Simulation summary

boron at a Σ3 (110) twist grain boundary in body-centered cubic tungsten (interstitial impurity, 4.69 impurity atoms per nm²) was studied in r2SCAN + Landauer transport (remark: this method missed its lab check on pure metals' clean boundaries; the functionals differ widely on the added resistance; may not be converged), where its specific resistance added to the clean boundary's equals 0.22 fΩ m², its specific resistance equals 1.73 fΩ m², its mean electron reflection probability equals 58.1 % and its Landauer conductance per area equals 0.3364 ×10¹⁵ S/m².